| crystal | space group | system | theory | remark | heat of formation [eV per atom] | lab value |
|---|---|---|---|---|---|---|
| TiMoTe4 | P-6m2 | - | r²SCAN+rVV10 | doubtful: it includes the strain energy of another functional's geometry | -0.49 | - |
| Ir2Co3Si10 | R-3m, No. 166 | - | r2SCAN | - | -0.44 | - |
| Pb2CuWSe6 | I4/m, No. 87 | - | PBE | doubtful: it includes the strain energy of another functional's geometry | -0.15 | - |
| SrCaScTcO6 | F-43m, No. 216 | - | PBEsol | - | -2.69 | - |
| NbTaB2 | P4/mmm, No. 123 | - | PET-MAD-S 1.6 (machine-learned potential) | - | -0.69 | - |
| Mo2Co | Fm-3m | - | SevenNet-l3i5 (machine-learned potential) | not the ground state | 0.58 | - |
| BiPb2TaO6 | Fm-3m, No. 225 | - | PBE | - | -1.64 | - |
| Hf2ZrTiO8 | P-42m, No. 111 | - | PBEsol | - | -3.50 | - |
| TaNb3N4 | Pmm2 | - | PBEsol | - | -1.38 | - |
| TaNbC2 | P3m1, No. 156 | - | MACE-MPA-0 (machine-learned potential) | - | -0.45 | - |
| KTlAl2F8 | Cmmm, No. 65 | - | vdW-DF-cx | - | -3.40 | - |
| SnTiN2 | R-3m, No. 166 | - | SevenNet-l3i5 (machine-learned potential) | - | -0.46 | - |
| V3Mo2B | P4132, No. 213 | - | PBE | - | 0.01 | - |
| MgSn2ZnO4 | I4mm, No. 107 | - | PBEsol | doubtful: it includes the strain energy of another functional's geometry | -1.46 | - |
| CsLaP2O7 | P4/mmm, No. 123 | - | r2SCAN | - | -2.30 | - |
| Sr2HfSnO6 | P4/mmm, No. 123 | - | PBEsol | - | -2.90 | - |
| HfZr2TiO8 | P2/m, No. 10 | - | RPBE | doubtful: it includes the strain energy of another functional's geometry | -3.15 | - |
| Ga2AlP3 | Cmc21 | Cmc21 order with 44% unlike pairs | PBEsol | - | -0.45 | - |
| InGaN2 | R-3m, No. 166 | - | PBEsol | - | 0.06 | - |
| Ga3PAs2 | P3m1 | - | PBEsol | - | -0.34 | - |
| Hf3Zr2O10 | I4/mmm | - | r2SCAN | - | -3.81 | - |
| 3C-SiC | F-43m | - | LAK | doubtful: it includes the strain energy of another functional's geometry | -0.30 | formation enthalpy -65.3 kJ/mol (cubic, beta, 298.15 K) |
| Tl2InSbS4 | P-42c, No. 112 | - | LDA | - | -0.25 | - |
| InNi2Sb | P-6m2 | - | SevenNet-0 (machine-learned potential) | - | -0.22 | - |
| LaLuF6 | P2/m, No. 10 | - | SevenNet-l3i5 (machine-learned potential) | - | -4.13 | - |
| NbMo | Pm-3m, No. 221 | - | PBEsol | - | -0.13 | - |
| PbSnH8 | Amm2, No. 38 | - | LDA | doubtful: it relaxed to a cell whose proportions differ from the given one's by over 8% | 0.08 | - |
| α-Ta2C | P-3m1, No. 164 | - | AM05 | doubtful: it includes the strain energy of another functional's geometry | -0.68 | formation enthalpy -48.5 kcal/mol, or -0.701 eV/atom (298 K) |
| Mg14CdSb | P-6m2, No. 187 | - | PBEsol | - | -0.05 | - |
| zincblende MgSe | - | - | vdW-DF-cx | - | -1.29 | MgSe (phase not stated): formation enthalpy -272.9 kJ/mol |
| Zr2TiMoTe8 | P2/m, No. 10 | - | r²SCAN+rVV10 | doubtful: it includes the strain energy of another functional's geometry | -0.72 | - |
| IrCu | P4/mmm | - | PW91 | - | 0.27 | - |